* Si in No. 227, substitutional Cr on the Si site at a perfect 60° dislocation, Burgers vector 1/2⟨110⟩, line along ⟨110⟩, glide plane (111), core structure: glide set, with a 5/7 ring and its core atoms paired along the line, one defect per 15.4 Å of line: DFT-r2SCAN (remark: this method missed its lab check) binding energy to the dislocation (positive if they attract, Fermi level 0.21 eV above the valence band) 1.13 eV, binding energy to the dislocation (positive if they attract, Fermi level 0.34 eV above the valence band) 1.13 eV